Calculated properties

DFT-HSE06 predicts that the (100) facet of triclinic LaSeO₃F (P1̄, #2) (9.2 Å film) has a VBM depth below vacuum of 7.89 eV.
rVV10 gives a nanosheet of monoclinic SnGeSTe (Pm, #6) (1 layer) (remark: doubtful) a VBM depth below vacuum of 4.74 eV.
HISS gives the (112̄0) facet of rhombohedral Hg₃CdS₂Te₂ (R3m, #160) (6.6 Å film) a VBM depth below vacuum of 6.04 eV.
DFT-r2SCAN gives the (112̄0) facet of trigonal Ga₂BP₃ (P3m1, #156) (5.4 Å film) a VBM depth below vacuum of 5.35 eV.